Within DFT (r2SCAN), beta-Ga2O3 (+2% equibiaxial strain in (001), other strain components zero) is found to have a lowest optical phonon frequency at Γ (imaginary shown as negative) of 109.9 cm-1, an average high-frequency dielectric constant of 3.843 and a long-wavelength index of refraction (isotropic average) of 1.960. Experiment gives unstrained Ga2O3 (C2/m) an electronic permittivity of 3.7 (square of refractive index) and a refractive index of 1.93.